[optB88-vdW] Pb3Sn2O7 (space group I4/mmm), at 15 GPa: volume = 13.8 Å³ per atom
[PBE+D3] ordered Ga0.5Al0.5As0.5Sb0.5 (space group R3m): formation energy = -0.25 eV per atom
[GLLB-SC] ordered Sn0.5Ge0.5S0.5Se1.5 (space group P3m1): electron effective mass = 0.37 electron masses
[DFT (PBE)] Mg3As2 (space group Pn-3m) (remark: without LO-TO splitting): highest zone-center phonon = 349 cm⁻¹
[MACE-MPA-0 (machine-learned potential)] ordered W0.5Mo0.5N (space group C2/m), -1% uniaxial strain along [010]: volume = 9.9 Å³ per atom
[DFT (r2SCAN)] Au3TaS2Te2 (space group Cmm2), -1.6% biaxial strain in the (010) plane: hole mass (harmonic mean over directions) = 0.337 m_e, energy relative to the unstrained cell = 3.447 meV/atom, mean in-plane stress, positive in tension = -1.261 GPa
[MACE-MPA-0 (machine-learned potential)] CuGaSn2O6 (space group R3): bulk modulus = 150 GPa
[DFT (PBEsol)] TaWSi4 (space group Cmmm), -1.5% uniaxial strain along [001]: lattice constant a = 4.570 Å, lattice constant b = 7.994 Å, lattice constant c = 4.500 Å, density = 9.640 g/cm³, mean distance to the nearest neighbour = 2.613 Å, shortest distance from Si to its first shell of neighbours = 2.611 Å
[MS2] Sr2PbSnF8 (space group P4mm): calculated smallest direct gap = 3.462 eV
[DFT (PBE)] Ba2HgB2O6 (space group R-3m), at 2.5 GPa: calculated band gap = 1.75 eV
[DFT (PBE)] ordered Pb2ZnSe0.5Te2.5 (space group Pm), -1.6% biaxial strain in the (010) plane (remark: doubtful): hole mass (harmonic mean over directions) = 0.310 m_e
[DFT (PBE)] Y2Ga3N5 (space group Immm): hole mass (harmonic mean over directions) = 0.204 m_e
[DFT (LDA)] ScN (space group Fm-3m), +1% uniaxial strain along [111]: lattice constant a = 4.437 Å, density = 4.483 g/cm³, mean distance to the nearest neighbour = 2.219 Å, shortest distance from N to its first shell of neighbours = 2.219 Å, longest distance from N to its first shell of neighbours = 2.219 Å, mean transverse strain = -0.189 %; vs experiment: unstrained ScN (cubic, Fm-3m): density = 4.21 g/cm³ (theoretical (fully dense) density); unstrained ScN (rock-salt, Fm-3m): a = 4.501 Å (relaxed)
[MACE-MPA-0 (machine-learned potential)] MgSb2O6 (space group Cmmm): shear modulus (Hill average) = 84.24 GPa, Young's modulus (Hill average) = 212.4 GPa, energy relative to the P42/mnm order = 62.65 meV/atom, Poisson's ratio (Hill average) = 0.261, longitudinal speed of sound in a polycrystal = 6.759 km/s, transverse speed of sound in a polycrystal = 3.846 km/s
[DFT (PBE)] Sb (space group Fm-3m): density of states within about 0.2 eV of the Fermi level = 0.718 states/eV per atom, mean Fermi velocity = 13.44 10⁵ m/s
[DFT (PBEsol)] ordered Ge0.2Si0.8C (space group P3m1) (remark: doubtful: it includes the strain energy of another functional's geometry): formation energy = -0.13 eV per atom
[DFT (PBEsol)] Sr2FeO3Cl (space group P4/nmm), +3% uniaxial strain along [110], other dimensions held: mean distance to the nearest neighbour = 2.251 Å, shortest distance from Fe to its first shell of neighbours = 1.894 Å, longest distance from Fe to its first shell of neighbours = 1.991 Å
[DFT (r2SCAN)] KAlHf2O6 (space group P4/mmm): electron effective mass = 0.38 electron masses
[PET-OMat-S (machine-learned potential)] NiGa2Se4 (space group I-42m): formation energy = -0.41 eV per atom
[DFT (r2SCAN)] Ta2NbN3 (space group Imm2), +3.6% uniaxial strain along [001]: density of states within about 0.4 eV of the Fermi level = 0.064 states/eV per atom
[PET-OMat-S (machine-learned potential)] cubic SrHfO3, at 5 GPa: lowest optical phonon at the zone centre (negative if imaginary) = 36.76 cm⁻¹
[SevenNet-0 (machine-learned potential)] ordered Sn0.125Ge0.125Si0.75 (space group P-42m): lowest optical phonon at the zone centre (negative if imaginary) = 105.5 cm⁻¹
[DFT (PBEsol)] Al3NAs2 (space group I-4m2): calculated band gap = 0.21 eV
[CHGNet 0.3.0 (machine-learned potential)] ordered Mg0.5Cd0.5Ni2O4 (space group F-43m): volume = 11.1 Å³ per atom